Computed values

Within DFT-PBEsol, Si on Ni's site in Ni [Fm-3m] is found to have a local magnetic moment on the solute atom of 0.0 μB and a ΔM_tot (defective minus pristine cell) of -2.9 μB.